Computed values

[LAK + a wind-force scattering model] Cu3Al [Pmmn], single Cu self-diffusion hop by the vacancy mechanism, Cu(2b) → Cu(4e), jump distance 2.57 Å, fractional vector (-0.5, -0.25, 0.17), cell setting with a < b (remark: the same calculation in r2SCAN missed its lab check): wind effective valence times resistivity, K, with the current parallel to the atomic jump (negative sign for a wind force along the electron flow) = -69 μΩ cm
[PBEsol + a wind-force scattering model] Al8Mo3 [C2/m], single Mo self-diffusion hop by the vacancy mechanism, 3.63 Å hop between equivalent Mo 2a sites, jump vector (0, -1, 0) in fractional coordinates, β = 101° (remark: the same calculation in r2SCAN missed its lab check; may be far off, as the crystal has few carriers; rough, as its electronic state may switch along the path; not relaxed in its magnetic state; another atom leaves its site on the way; its sign is often wrong in transition metals): wind effective valence times resistivity, K, with the current parallel to the atomic jump (negative sign for a wind force along the electron flow) = 3428 μΩ cm
[PBEsol + a wind-force scattering model] Nb [Im-3m], jump of one solute Mn atom into a neighboring Nb vacancy, 2.86 Å jump with fractional vector 0.5, 0.5, 0.5 (remark: the same calculation in r2SCAN missed its lab check; its sign is often wrong in transition metals): wind effective valence times resistivity, K, with the current parallel to the atomic jump (negative sign for a wind force along the electron flow) = 43 μΩ cm
[PBEsol + a wind-force scattering model] Os2Al3 [I4/mmm], single Os self-diffusion hop by the vacancy mechanism, jump distance 3.03 Å, fractional displacement (0, 0, 0.21) (remark: the same calculation in r2SCAN missed its lab check; its sign is often wrong in transition metals): wind effective valence times resistivity, K, with the current parallel to the atomic jump (negative sign for a wind force along the electron flow) = -224 μΩ cm
[RPBE + a wind-force scattering model] LiAl [Fd-3m], single Li self-diffusion hop by the vacancy mechanism, jump distance 2.75 Å, fractional displacement (-0.25, 0.25, 0.25) (remark: the same calculation in r2SCAN missed its lab check; may be far off, as the crystal has few carriers; the calculated sign isn't robust): wind effective valence times resistivity, K, with the current parallel to the atomic jump (negative sign for a wind force along the electron flow) = -33 μΩ cm
[PBEsol + a wind-force scattering model] Ta [Im-3m], exchange of a solute Ni atom with a neighboring Ta vacancy, jump distance 2.86 Å, fractional displacement (0.5, 0.5, 0.5) (remark: the same calculation in r2SCAN missed its lab check; its sign is often wrong in transition metals): wind effective valence times resistivity, K, with the current parallel to the atomic jump (negative sign for a wind force along the electron flow) = 67 μΩ cm
[RPBE + a wind-force scattering model] W [Im-3m], exchange of a solute Sb atom with a neighboring W vacancy, jump distance 2.74 Å, fractional displacement (0.5, 0.5, 0.5) (remark: the same calculation in r2SCAN missed its lab check; its sign is often wrong in transition metals): wind effective valence times resistivity, K, with the current parallel to the atomic jump (negative sign for a wind force along the electron flow) = 61 μΩ cm
[LAK + a wind-force scattering model] Pt2Al3 [P-3m1], single Al self-diffusion hop by the vacancy mechanism, Al(2d) → equivalent Al(2d), d = 2.87 Å, jump vector (0.33, 0.67, -0.29) in units of a, b, c (remark: the same calculation in r2SCAN missed its lab check; its sign is often wrong in transition metals): wind effective valence times resistivity, K, with the current parallel to the atomic jump (negative sign for a wind force along the electron flow) = -89 μΩ cm